1. LTO La$_{2}$CuO$_{4}$, Ba$_{\mathrm{La}}$, substituted fraction x = 1/8: WC density of electronic states g(E) within roughly 0.4 eV on either side of the Fermi level 0.197 states/eV per atom
2. CaNi$_{4}$AsP$_{2}$ (P4/mmm, No. 123): HSE06 hybrid DFT density of electronic states g(E) within roughly 0.4 eV on either side of the Fermi level 0.406 states/eV per atom
3. Fe$_{7}$Al$_{4}$Ge$_{6}$ (iron aluminum germanide) (Im-3m, No. 229), Mn$_{\mathrm{Fe}}$ (6-fold site), substituted fraction x = 1/14: r²SCAN+rVV10 (remark: doubtful) density of electronic states g(E) within roughly 0.4 eV on either side of the Fermi level 0.467 states/eV per atom, spin polarization around the Fermi energy -36.82 %, total magnetization of the cell 19.03 μ_B, largest atomic spin magnetic moment 2.403 μ_B
4. SnGe$_{13}$ (tin germanide) (P1, No. 1), Sb$_{\mathrm{Ge}}$ (site 12 of 13), substituted fraction x = 1/26: HISS density of electronic states g(E) within roughly 0.4 eV on either side of the Fermi level 0.180 states/eV per atom
5. Sc2GeN (R-3m), neutral Sc vacancy, 28-atom cell: r2SCAN meta-GGA density of electronic states g(E) within roughly 0.4 eV on either side of the Fermi level 0.305 states/eV per atom
6. HfTi$_{4}$N (hafnium titanium nitride) (P-1, No. 2), titanium-site vanadium (14-fold site), substituted fraction x = 1/24: HSE06 hybrid DFT density of electronic states g(E) within roughly 0.4 eV on either side of the Fermi level 0.508 states/eV per atom
7. B2 PdAl (Pm-3m), Hg substituting for Al, 1 in 16: DFT (PBEsol) density of electronic states g(E) within roughly 0.4 eV on either side of the Fermi level 0.327 states/eV per atom
8. TiNiSi4 (C2/m), neutral Ni vacancy, 36-atom cell: r2SCAN meta-GGA density of electronic states g(E) within roughly 0.4 eV on either side of the Fermi level 0.341 states/eV per atom
9. LaFeSi$_{3}$ (lanthanum iron silicide) (I4mm, No. 107): DFT-LDA density of electronic states g(E) within roughly 0.4 eV on either side of the Fermi level 0.475 states/eV per atom
10. Ni-Cu-Al compound NiCu$_{2}$Al (I4/mmm, No. 139): DFT (PBEsol) density of electronic states g(E) within roughly 0.4 eV on either side of the Fermi level 0.437 states/eV per atom, arithmetic mean of the Voigt and Reuss shear moduli 56.92 GPa, polycrystalline Young's modulus (Hill) 153.5 GPa, elastic stiffness constant C$_{11}$ 200.4 GPa, elastic stiffness constant C$_{12}$ 167.4 GPa, elastic stiffness constant C$_{13}$ 141.1 GPa
11. Mn2Ir2Co2GaSi (P-4m2), Cu substituting for Ga, 1 in 4: DFT (PBEsol) density of electronic states g(E) within roughly 0.4 eV on either side of the Fermi level 0.471 states/eV per atom, spin polarization around the Fermi energy 68.21 %, total magnetization of the cell 34.16 μ_B, largest atomic spin magnetic moment 3.217 μ_B
12. Sc-Pt-Zn compound ScPt$_{2}$Zn (P6$_{3}$/mmc, No. 194), Sc$_{\mathrm{i}}^{×}$, 32-atom host supercell: HSE06 hybrid DFT density of electronic states g(E) within roughly 0.4 eV on either side of the Fermi level 0.312 states/eV per atom
13. TaPt9Ga2 (P4/mmm), neutral Pt vacancy (site 1 of 4), 24-atom cell: r2SCAN meta-GGA density of electronic states g(E) within roughly 0.4 eV on either side of the Fermi level 0.413 states/eV per atom
14. Ti$_{3}$Se (titanium selenide) (P1, No. 1), Te$_{\mathrm{Se}}$, substituted fraction x = 1/8: r2SCAN meta-GGA density of electronic states g(E) within roughly 0.4 eV on either side of the Fermi level 0.781 states/eV per atom
15. La-Co-Zn compound La$_{4}$Co$_{2}$Zn$_{3}$ (P2/m, No. 10): MS1 density of electronic states g(E) within roughly 0.4 eV on either side of the Fermi level 0.799 states/eV per atom
16. Hf$_{2}$Ta$_{3}$Si$_{4}$ (hafnium tantalum silicide) (P2$_{1}$/c, No. 14): HISS density of electronic states g(E) within roughly 0.4 eV on either side of the Fermi level 0.262 states/eV per atom